First-principles data

## β-N4Si3, Hf_Si–Mg_Si complex, spin-1/2 center with charge -1, near-Cs symmetry
DD-PBE0 on HSE06 geometries results
total spin population on the Hf atoms: -0.01 electrons
total spin population on the Mg atoms: 0.00 electrons
total spin population on the N atoms: 1.00 electrons
total spin population on the Si atoms: 0.01 electrons

## the reactant complex of the gas-phase protolysis HfF4 + (CH3)2NNH2 → Hf(CH3N(CH3)NH)F3 + HF, singlet
r²SCAN-D4//ωB97X-D3(BJ) results
remark: not checked against measurements
enthalpy at 298 K with respect to the infinitely separated reactants: -112.7 kJ mol⁻¹

## α-Al2O3, Mg_Al–N_O complex, charge 0, spin 1, about C1 symmetry, nucleus: O with 4 Al at 1.85 to 2.01 Å, 2.63 Å from the atom with the most spin
r²SCAN on HSE06 geometries results
remark: in a test radical the isotropic part was over 25% off the all-electron value
¹⁷O isotropic hyperfine coupling constant: -5.88 MHz
anisotropic ¹⁷O hyperfine coupling constant b (A∥ = a + 2b): -5.08 MHz

## amorphous ternary oxide containing indium and gallium in a mole ratio of 1 to 5, O atom (bonded to 2 In and 1 Ga; 2.63 Å from the defect) at interstitial H (charge -1; as H on metal; nearest metals Ga at 1.7 Å, In at 1.8 Å, Ga at 2.3 Å, In at 2.8 Å and Ga at 3.6 Å)
LAK on r²SCAN geometries results
remark: such values missed their lab check; a learned potential made the glass; usually not the lowest form at this charge
C_Q (e²qQ/h) of ¹⁷O: 3.86 MHz

## formation of SiH2Cl* and H* from SiH3Cl* on the Ni/Si-terminated NiSi(111) slab with CO preadsorbed at a surface density of 8.6 nm⁻², slab area 1.16 × 10⁻¹⁴ cm² per cell
rev-vdW-DF2 results
remark: this method missed its lab check on clean surfaces' barriers; the surface itself rearranges
activation energy from the adsorbed reactant: 1.01 eV
transition-state energy relative to the gas-phase reactant: 0.61 eV

## a-HfO2-coated a-In2O3, In atom (bonded to 5 O at 2.07 to 2.46 Å and 1 S at 2.68 Å; bonded to the added S; 0.9 Å into the amorphous HfO2 from the interface) at an O vacancy with added S (charge +6; 2.2 Å into the amorphous HfO2 from the interface) in a stack
HSE06 ΔSCF results
remark: atoms' shifts narrowly missed their lab check; one small model of the interface; includes a wider rearrangement of the stack
change in the same atom's In 3d binding energy on introducing the defect: 1.14 eV

## amorphous In-Ga-Zn-O (In:Ga:Zn = 2:3:1), Zn atom (bonded to 4 O; 3.46 Å from the defect) at interstitial H (charge +1; as a hydroxyl; nearest metals In at 2.5 Å, In at 2.6 Å, In at 2.8 Å, In at 2.9 Å and Ga at 3.1 Å)
r2SCAN results
remark: such values missed their lab check; a learned potential made the glass
⁶⁷Zn quadrupole coupling constant (C_Q): -32.9 MHz
ηQ: 0.42

## zircon-type HfO4Si, point defect Mn_Hf, charge +2, spin 5/2, about Cs symmetry, nucleus: Mn with 6 O at 1.85 to 2.07 Å, part of the defect and with the most spin
HSE06 results
remark: not checked against measurements
nuclear quadrupole coupling constant of ⁵⁵Mn: 23.4 MHz
quadrupolar asymmetry parameter ηQ: 0.56

## hexagonal BN, Be_B–H_i complex, at the measured lattice, charge 0, Cs symmetry, local vibrational mode: the only one, mainly a stretch of N-H
r2SCAN results
1D anharmonic fundamental frequency along this mode: 3133 1/cm
anharmonic wavenumber of the first overtone: 6090 1/cm
anharmonic fundamental ν01 after H → D isotopic substitution: 2320 1/cm
anharmonic H/D frequency ratio: 1.350
relative anharmonic correction to the harmonic frequency: -5.1 %

## decomposition of adsorbed MoP(PF3)2 to adsorbed MoP(PF3) and PF3 over the Mo/N-terminated (001) surface of β-Mo2N
harmonic transition-state theory on r²SCAN+rVV10//rev-vdW-DF2 results
remark: the same calculation in rev-vdW-DF2 missed its lab check on barriers; the barrier may be too low, as DFT didn't follow the whole path
log10 k_fwd (s⁻¹) at 200 °C: -0.8
log10 k_fwd (s⁻¹) at 300 °C: 1.6
log10 k_fwd (s⁻¹) at 400 °C: 3.4
common logarithm of the rate constant of the back reaction in s⁻¹ per site, at 300 °C and unit coverages: 0.9

## cubic Ni3Si (No. 221), diffusion of interstitial Ru
r2SCAN results
Bader atomic charge of ruthenium in the transition-state configuration: -0.94 e
local magnetic moment on Ru in the transition state: 0 Bohr magnetons
transition-state relaxation volume: 26.2 Å3
closest Ru-Ni contact in the saddle-point configuration: 2.18 angstrom
closest Ru-Si contact in the saddle-point configuration: 2.23 angstrom

## Al(C2H5)3* → Al(C2H5)2* + C2H5* over Al3Sc(111) terminated by Al and Sc, acac precoverage 2.5 nm⁻², 2.03 nm² cell, acac: acetylacetonate
r²SCAN+rVV10//rev-vdW-DF2 results
remark: the same calculation in rev-vdW-DF2 missed its lab check on clean surfaces' barriers; the layer rearranges into a higher form than its reference, and a lower one may exist; the clean surface's cell may differ in width
transition-state energy relative to that on the clean surface, both referenced to the gas phase: 0.71 eV

## Ru(cymene)(chd) adsorbed on Ru(0001) precovered with 5.7 CO per nm², 1.59 nm² cell, chd: 1,3-cyclohexadiene, cymene: p-cymene
rev-vdW-DF2 results
remark: this method missed its lab check on clean surfaces
adsorption energy ΔE_ads (exothermic negative): -2.07 eV
shift in adsorption energy vs. the clean surface (positive if weaker): -0.23 eV

## Co (Fm-3m), C-O pair (interstitial C and interstitial O), 108-site supercell, 4.31 Å apart, sharing no host neighbours, C beside 6 Co, O beside 6 Co
PBEsol on rescaled r²SCAN geometries results
remark: not checked against measurements
binding energy (positive for attraction): -0.047 eV

## gaseous La(OH)(OEt)2, name: diethoxo(hydroxo)lanthanum
ωB97M-V//ωB97X-D3(BJ) results
La 6s AO contribution to the excess-electron MO (optimized anion): 46 %
La 5d AO contribution to the excess-electron MO (optimized anion): 16 %
weight of the relaxed anion's excess-electron orbital outside the span of the occupied free-atom shells: 36 %
r_rms (added-electron orbital, anion at its optimized geometry): 3.4 angstrom

## reaction 31 NiCp(NO)(g) + 31 SiHCl3(g) + 105 H2(g) → Ni31Si12(s) + 31 CpH(g) + 19 SiCl2(g) + 55 HCl(g) + 31 NH3(g) + 31 H2O(g)
ωB97M(2) with measured sublimation enthalpies and rev-vdW-DF2's formation energy of the solid results
remark: the same calculation in ωB97M-V missed its lab check
ΔH_rxn(298 K): -32.44 eV